PBEsol+DMFT at 600 K with a fixed double counting run on monoclinic NiRh2Se4 [C2/m, monoclinic] finished: magnetic-ion contribution to the states at the poorer edge of the DMFT gap (0 if there is no gap or a wide band sets it) = 0.00 %
r²SCAN+DMFT at 600 K with a fixed double counting run on hexagonal ZrCoSn [P-62m, hexagonal], double counting: fixed, kelvin: 600 finished: magnetic-ion contribution to the states at the poorer edge of the DMFT gap (0 if there is no gap or a wide band sets it) = 0.00 %